Calculated properties

Compound & Functional & Remark & Adsorption energy of atomic nitrogen at the GGA-RPBE level [eV] \\
\hline
A15 Nb$_3$Ga & RPBE & −2.23 eV and −2.80 eV on other faces & -2.61 \\